Simulation summary

formula & symmetry & theory & result & experimental value \\
\hline
LiBiS2 & R-3m & r²SCAN & mass per unit volume 5.40 g/cm³; energy above the lowest-energy combination of other phases -5 meV per atom; cohesive energy 3.29 eV atom⁻¹ & - \\
PbTiS3 & Pnma & r²SCAN & mass per unit volume 5.28 g/cm³; energy above the lowest-energy combination of other phases 14 meV per atom; cohesive energy 4.42 eV atom⁻¹ & PbTiS3 (tetragonal): density = 5.74 g/cm³ (calculated from X-ray cell) \\
boron nitride & Immm & r2SCAN+D4 & minimum optical vibrational frequency 186 cm-1; highest zone-centre vibrational frequency including the LO shift 1632 cm-1; combined spectral width of the hyperbolic regions 664 cm-1 & - \\
Sr3Pd2 & P4/mbm & r2SCAN, from the optical spectrum & Drude plasma frequency 1.77 eV & - \\